DFT results

r²SCAN+U+rVV10 run on Rb2AgCrCl6 [#225] finished: nearest neighbours (Cr–Cl) = 2.36 Å, nearest neighbours (Ag–Cl) = 2.65 Å, nearest neighbours (Rb–Cl) = 3.55 Å
r2SCAN run on Ca5Pd2Sb [I4/mcm] finished: formation energy = -0.8 eV per atom
r2SCAN run on NaAmO2 [#141] finished: colour CIELAB (L*) = 31, colour CIELAB (a*) = -6, colour CIELAB (b*) = -14, colour CIELAB (C*) = 15
r2SCAN run on Sr3In2Ga9 [Immm] finished: unscreened plasma energy of free electrons = 4.79 eV, least unscreened plasma energy over polarisations = 4.29 eV, lowest plasmon = 12.49 eV, plasmonic quality −ε1/ε2 at 633 nm = 0.13, sunlight absorbed by an opaque piece = 33 %, daylight through a 10 nm film = 17 %